Simulation summary

Within HSE06, Eu₅Sn₃S₁₂ (Pmc2₁) is found to have a calculated bandgap of 0.00 eV.
Tb₃Rh₃Ga₈ (Immm) was studied in r²SCAN, where its L* (CIELAB colour) equals 77, its a* equals 2, its CIELAB b* equals 1 and its C* (CIELAB color) equals 2.
CuCrRhSe4 (Imma) was studied in r²SCAN, where its plasma frequency ωp equals 1.81 eV, its RMS Fermi velocity equals 2.44 ×10⁵ m/s, its ρ0λ product equals 39.4 ×10⁻¹⁶ Ω m², its smallest principal plasma frequency equals 1.71 eV, its ωp,max equals 1.98 eV and its figure of merit ρλ along the optimal transport axis equals 33.0 ×10⁻¹⁶ Ω m².
Within r²SCAN, WMo₂MnB₄ (Amm2) is found to have a 44 component of the elastic stiffness tensor in Voigt notation of 215 GPa, a 55 component of the elastic stiffness tensor in Voigt notation of 205 GPa and a 66 component of the elastic stiffness tensor in Voigt notation of 239 GPa.